DFT results

| Compound | System | Theory | Remark | ¹⁷O quadrupolar coupling constant C_Q [MHz] |
|---|---|---|---|---|
| a-In–Ga–Zn–O with cation ratio In:Ga:Zn = 2:3:1 | O atom (bonded to 2 Ga and 1 Zn at 1.80 to 2.37 Å), pristine, quenched model 3 | LAK on r²SCAN geometries | such values missed their lab check; a learned potential made the glass; the sign means little, as η is near 1 | -3.28 |
| amorphous Ga-Zn oxide (Ga:Zn = 2:1) | O atom (bonded to 1 Ga and 2 Zn; 3.24 Å from the defect) at an O vacancy (charge 0; the missing O was bonded to 2 Ga and 1 Zn; nearest metals Ga at 1.5 Å, Ga at 1.7 Å, Zn at 2.6 Å, Zn at 3.2 Å and Ga at 3.6 Å) | LAK on r²SCAN geometries | such values missed their lab check; a learned potential made the glass | 5.08 |